## RhSi (Pnma), S migration by the interstitial mechanism, on the way S takes a site of Si and pushes that atom out
RPBE on rescaled r2SCAN geometries results
remark: not checked against measurements
activation energy for migration along [010] neglecting zero-point energy: 1.12 eV
ZPE-corrected migration barrier in the [010] direction (ZPE from r2SCAN): 1.08 eV